DFT results

compound, case, method, remark, result
α-cristobalite SiO2(101) with 4.9 single silanols per nm², "reaction O-AlMe2* + H → O-AlMe(CH2)* + H2 (hydrogen abstraction by a radical; following O-H* + AlMe3 → O-AlMe2* + CH4; the grafted Al is bonded to one O and one OH of the surface), 1.63 nm² cell", rev-vdW-DF2//r2SCAN+rVV10, not checked against measurements, "adsorption energy before reaction (negative if bound) -0.11 eV; reaction energy (from the separated reactants to the separated products) -0.29 eV; reaction energy (from the separated reactants to the adsorbed products, before desorption) -0.35 eV; desorption energy of the gaseous product 0.06 eV"
(111)-oriented silicon in which every top surface atom carries one Br atom, "etch step (*Si)3SiBr + H2O(g) → (*Si)2SiBr(OH) + *SiH (H2O breaking the Si-Si back bond), 1.15 nm² cell", RPBE//r2SCAN+rVV10, not checked against measurements, adsorption energy before reaction (negative if bound) 0.04 eV; reaction energy (from the separated reactants to the product) 1.52 eV